DFT results

crystal & space group & method & remark & result \\
\hline
monoclinic ErLa2Cs3Te6 & No. 12 & DFT-HSE06 & 4f levels left out & calculated least direct gap 2.54 eV; calculated band gap with spin-orbit coupling 1.84 eV; calculated least direct gap with spin-orbit coupling 2.44 eV \\
tetragonal Co3FeTi4 & No. 123 & DFT-r2SCAN & - & mean Bader charge (Ti) 1.31 e; mean Bader charge (Fe) -1.29 e; mean Bader charge (Co) -1.31 e \\
rhombohedral Fe8WSc3 & No. 160 & DFT-r2SCAN & - & states at Fermi level with spin-orbit coupling 0.54 per eV per atom; cohesive energy with spin-orbit coupling 4.77 eV/atom \\
orthorhombic Ga2Ca3P4 & No. 58 & DFT-r2SCAN & - & hole mass (along c) 0.29 m_e; hole mass (along b) 0.64 m_e; hole mass (along a) 0.85 m_e \\